dicobalt boride (No. 140), +1.6% biaxial strain in (001), no Poisson relaxation by DFT (r2SCAN) → total magnetic moment per atom 0.91 μ_B/atom [observed: unstrained Co2B (Al2Cu type, I4/mcm): saturation moment per atom 0.507 μB (bulk magnetic measurements)]
Nb4Ir (I4/m) by vdW-DF-cx → lowest zone-centre optic mode frequency (negative when imaginary) 118.3 cm^-1